Compound & Space group & Case & Method & Remark & Result \\
\hline
CaAgSeCl & R-3m & -1.5% biaxial strain in the (0001) plane & MACE-MPA-0+D3(BJ) (machine-learned potential) & - & min. optical phonon freq. at Γ (imag. as negative) 48.17 cm^-1 \\
GaBNP & P3m1 & at 2 GPa & PBEsol & - & min. optical phonon freq. at Γ (imag. as negative) 154.5 cm^-1; direction-averaged lattice contribution to the thermal conductivity at 300 K 146.5 W/(m·K); lattice contribution to the thermal conductivity normal to the c axis at 300 K 170.7 W/(m·K); c-axis component of the lattice thermal conductivity tensor at 300 K 98.15 W/(m·K); mean phonon thermal conductivity κ$_{ph}$ at 300 K, excluding phonon-isotope scattering 156.3 W/(m·K) \\
CuAu-ordered CuInS2 & P-4m2 & +0.5% biaxial strain in the (001) plane & PET-MAD-S 1.6+D3(BJ) (machine-learned potential) & - & min. optical phonon freq. at Γ (imag. as negative) 62.38 cm^-1 \\
AgBi$_3$S$_6$ & P-1, no. 2 & -0.8% uniaxial strain along [010] & optPBE-vdW & - & min. optical phonon freq. at Γ (imag. as negative) 29.09 cm^-1 \\
LuPt2Si2 & I4/mmm & - & PET-OMat-S (machine-learned potential) & - & min. optical phonon freq. at Γ (imag. as negative) 32.67 cm^-1 \\
V$_5$Ru & Cmmm, no. 65 & +1.5% biaxial strain in the (100) plane, other dimensions held & HSE06 & - & min. optical phonon freq. at Γ (imag. as negative) 182.6 cm^-1 \\
Ta$_3$W$_2$Mo & P4/mmm, no. 123 & - & rev-vdW-DF2 & - & min. optical phonon freq. at Γ (imag. as negative) 66.62 cm^-1 \\
triclinic CaGe$_2$O$_5$ & - & +1% biaxial strain in the (100) plane & r2SCAN & - & min. optical phonon freq. at Γ (imag. as negative) 100.2 cm^-1 \\
TiCu$_2$Al & P6$_3$/mmc, no. 194 & - & PBEsol & - & min. optical phonon freq. at Γ (imag. as negative) 113.3 cm^-1; e-ph resistivity at 300 K (I ∥ ab) 30.69 micro-ohm cm; phonon-limited resistivity along the c axis at 300 K 25.04 micro-ohm cm; electron-phonon interaction constant lambda 0.234; conduction-electron mean free path at 300 K 7.170 nm \\
RaCd2Sb2 & P-3m1 & on the lattice of RaCd2As2 & PET-MAD-S 1.6 (machine-learned potential) & - & min. optical phonon freq. at Γ (imag. as negative) 48.89 cm^-1 \\
CaYSn2 & P4/mmm & - & HSE06 & - & min. optical phonon freq. at Γ (imag. as negative) 85.31 cm^-1 \\
CsTl$_2$NbSe$_4$ & I-42m, no. 121 & on the lattice of RbTl2NbSe4 & r2SCAN & - & min. optical phonon freq. at Γ (imag. as negative) 24.27 cm^-1; ε$_∞$ (isotropic average) 6.095; orientationally averaged refractive index in the long-wavelength limit 2.469; signed birefringence (n$_ε$ − n$_ω$) -0.383 \\
Cd4SnS3Se2 & Imm2 & on the lattice of Pb4SnS3Se2 & PET-OMAD-S (machine-learned potential) & - & min. optical phonon freq. at Γ (imag. as negative) -113.3 cm^-1 \\
Cd$_3$Sc$_3$Sb$_3$SeS$_2$ & Cm, no. 8 & - & PET-OMat-S (machine-learned potential) & - & min. optical phonon freq. at Γ (imag. as negative) 15.66 cm^-1 \\
BaSi2 & P4332 & +1% biaxial strain in the (111) plane & MACE-MPA-0 (machine-learned potential) & - & min. optical phonon freq. at Γ (imag. as negative) 65.14 cm^-1 \\
Cd2Mg2SSe3 & P3m1 & - & PBEsol & - & min. optical phonon freq. at Γ (imag. as negative) 30.83 cm^-1 \\
ordered Hg$_{0.5}$Zn$_{0.5}$Te & I-42d, no. 122 & at 4.5 GPa & HISS & - & min. optical phonon freq. at Γ (imag. as negative) 27.30 cm^-1 \\
ordered Ba$_{0.5}$Sr$_{0.5}$FeN$_3$ & Fm-3m, no. 225 & - & r2SCAN & doubtful & min. optical phonon freq. at Γ (imag. as negative) 135.4 cm^-1 \\
Li2TiO3 & Cmmm & on the lattice of Li2ZrO3 & SevenNet-0+D3(BJ) (machine-learned potential) & - & min. optical phonon freq. at Γ (imag. as negative) -381.8 cm^-1 \\
Rb$_2$BeO$_2$ & I4/mmm, no. 139 & - & r2SCAN & - & min. optical phonon freq. at Γ (imag. as negative) 58.14 cm^-1 \\
Rh$_2$ZnGe & P4/mmm, no. 123 & - & AM05 & - & min. optical phonon freq. at Γ (imag. as negative) 103.0 cm^-1 \\
BaLaTe$_2$ & R-3m, no. 166 & +2% biaxial strain in the (0001) plane & PBEsol & - & min. optical phonon freq. at Γ (imag. as negative) 85.70 cm^-1 \\
V$_5$Ga & Cmmm, no. 65 & on the lattice of V5Si & r2SCAN & - & min. optical phonon freq. at Γ (imag. as negative) 148.8 cm^-1 \\
Co2AlGe2 & P-3m1 & +1% biaxial strain in the (0001) plane & PBEsol & - & min. optical phonon freq. at Γ (imag. as negative) 145.3 cm^-1 \\
Hf4GaP & I422 & - & PBEsol & - & min. optical phonon freq. at Γ (imag. as negative) 103.1 cm^-1; e-ph resistivity at 300 K (I ∥ ab) 37.77 micro-ohm cm; phonon-limited resistivity along the c axis at 300 K 16.89 micro-ohm cm; electron-phonon interaction constant lambda 0.273; conduction-electron mean free path at 300 K 7.874 nm \\
Na2LiRhH6 & P-3m1 & -0.8% biaxial strain in the (0001) plane & PBEsol & - & min. optical phonon freq. at Γ (imag. as negative) 135.1 cm^-1 \\
Cs2AgAuTe2 & P-6m2 & +1% uniaxial strain along [0001], other dimensions held & PET-OMat-S+D3(BJ) (machine-learned potential) & - & min. optical phonon freq. at Γ (imag. as negative) 30.56 cm^-1 \\
ordered Cd$_{0.25}$Zn$_{0.75}$Se$_{0.75}$Te$_{0.25}$ & R3m, no. 160 & on the lattice of MgZn3Se3Te & r2SCAN & - & min. optical phonon freq. at Γ (imag. as negative) 29.83 cm^-1 \\
tetragonal tungsten trioxide & P4/ncc, no. 130 & +3% uniaxial strain along [110] & PET-OMAD-S (machine-learned potential) & - & min. optical phonon freq. at Γ (imag. as negative) -237.8 cm^-1 \\
WAlO$_4$ & Cmmm, no. 65 & +1.2% biaxial strain in the (010) plane & r2SCAN & - & min. optical phonon freq. at Γ (imag. as negative) 172.3 cm^-1 \\
Rb2NaP & P63/mmc & +0.75% biaxial strain in the (0001) plane & LDA & - & min. optical phonon freq. at Γ (imag. as negative) 53.89 cm^-1 \\
GeBiF5 & C2/c & - & r2SCAN & - & min. optical phonon freq. at Γ (imag. as negative) -156.0 cm^-1; ε$_∞$ (isotropic average) 2.853; orientationally averaged refractive index in the long-wavelength limit 1.689 \\